BaBi2O4 in C2/m | r²SCAN+rVV10 | net moment: 0.00 μB per atom
Nb3W2Si3C in P63/mcm | r²SCAN+rVV10 | energy above competing phases: -11 meV/atom | states at Fermi level: 0.54 per eV per atom
CaMoO3(210) slab in Pnma | DFT-r2SCAN (remark: perhaps lowered by a distortion) | surface energy: 1.44 J/m²
Pb3GeO5 in Pmc21 | G0W0 with spin-orbit coupling | theoretical band gap: 3.22 eV
Na4AlSe3 in C2/m | r²SCAN+rVV10 | net moment: 0.00 μB per atom
TiVSb4 in P4/mcc, treated as non-magnetic | DFT-r2SCAN | energy of formation: -0.22 eV per atom
Nb4WCN4 in C2 | DFT-r2SCAN | density: 9.60 g/cm³ | energy above competing phases: 57 meV/atom | cohesive energy: 7.10 eV/atom | states at Fermi level: 0.10 per eV per atom
Be2GaPN4 in I-4, treated as non-magnetic | DFT-r2SCAN | theoretical least direct gap: 4.50 eV
phenacite-type zinc germanate, interstitial H atom | a hydrogen-like model (on r²SCAN's band mass) (remark: a hydrogen-like estimate) | defect's donor level, below the conduction-band bottom: 0.07 eV | defect's deepest level, from the nearer band edge: 0.07 eV
GaCrMo2O8 in Immm | DFT-HSE06 | theoretical band gap: 1.91 eV
TiCoP(013) slab in Pnma, treated as non-magnetic | DFT-r2SCAN | work function: 4.11 eV
2H-tungsten diselenide, scheme: MBD-FI, parts: layers | HSE06+MBD-FI (on r²SCAN+rVV10's structures) | exfoliation energy in HSE06+MBD-FI: 21.4 meV/Å²